Computed values

- wurtzite AlN in P63mc, Mn on Al's site, charge +1, spin 3/2, about Cs symmetry, nucleus: Al with 4 N at 1.87 to 1.94 Å, 3.13 Å from the atom with the most spin: r2SCAN on HSE06 geometries e²qQ/h of ²⁷Al 4.66 MHz, local spin population from Voronoi analysis 0.007 electrons
- corundum (alumina), substitutional Li on the Al site, charge -1, spin 1/2, about C1 symmetry, nucleus: Al with 6 O at 1.86 to 1.95 Å, 1.92 Å from the atom with the most spin: PBEsol on HSE06 geometries e²qQ/h of ²⁷Al 3.45 MHz, local spin population from Voronoi analysis -0.003 electrons